Ti3SnO8 (P2), holes / HSE06 with spin–orbit coupling / Seebeck coefficient at 600 K (doping 1e+18 per cm³) 800 μV/K / Seebeck coefficient at 600 K (doping 1e+19 per cm³) 602 μV/K / Seebeck coefficient at 600 K (doping 1e+20 per cm³) 405 μV/K / Seebeck coefficient at 600 K (doping 1e+21 per cm³) 219 μV/K